Computed values

Task: estimate the DFT (r2SCAN) result for an O vacancy near the interface of amorphous SiO2 on β-Ga2O3(-201) (1.0 Å into the β-Ga2O3 from interface 1, at a site bonded to 3 Ga + 1 Si) (remark: one site in one model; a metastable level in HSE06; the same calculation in HSE06 missed its lab check).
Answer: (+1/0) trap energy level above the β-Ga2O3 valence band (ET − EV) 2.55 eV

Q: What does TASK give for C on O's site near the interface of amorphous Al2O3 on β-Ga2O3(-201) (0.8 Å into the β-Ga2O3 from interface 1) (remark: one site in one model; the same calculation in HSE06 missed its lab check)?
A: The (0/-1) trap energy level above the β-Ga2O3 valence band (ET − EV) is 2.34 eV.